According to HSE06, Cu2InO4Y in P2/m has a theoretical Eg of 2.61 eV.

At the PBEsol level, CoAgCu3 in R3m shows a theoretical Eg of 0.00 eV.

At the DD-RSH-CAM level, ordered BaS0.5Te0.5 in R-3m shows a theoretical Eg of 2.74 eV.

At the r²SCAN level, Cl6Cs2Ru in Fm-3m (remark: doubtful: the run may have ended in a false, metastable or unconverged electronic or spin state) shows a theoretical Eg of 0.00 eV.

According to HSE06, Ti4AuAg in Cmmm has a theoretical Eg of 0.00 eV.

At the HSEsol level, C4GePb2Si3 in R3m (at 6 GPa) shows a theoretical Eg of 0.00 eV.

At the rev-vdW-DF2 level, HfNi4 in I4/m shows a theoretical Eg of 0.00 eV.

At the HSE06 level, BiMg2S in R-3m shows a theoretical Eg of 0.00 eV.

According to HSE06, CdHg2In3Sb3Se3 in Cm has a theoretical Eg of 0.21 eV.

At the HSE06 level, Cl4Cs2F2Ge in I4/mmm (at 4 GPa) shows a theoretical Eg of 4.09 eV.

At the OFR2 level, LaMgY in I4mm (+3.38% shear strain between [110] and [001]) shows a theoretical Eg of 0.00 eV.

At the HSE06 level, O2Te in Fdd2 (+2% uniaxial strain along [010]) shows a theoretical Eg of 4.46 eV. Experiment gives unstrained O2Te (amorphous) an optical gap of 3.79 eV (bulk glass).